hafnium titanium nitride HfTiN$_2$ (space group #12) by DFT (PBE) -> DOS within ~0.4 eV of E$_F$ 0.399 states/eV per atom